Simulation summary

Calculations on CdMg4O5 in I-4m2 (-1.6% biaxial strain in the (001) plane) with PBEsol yield a volume of 13 Å³/atom.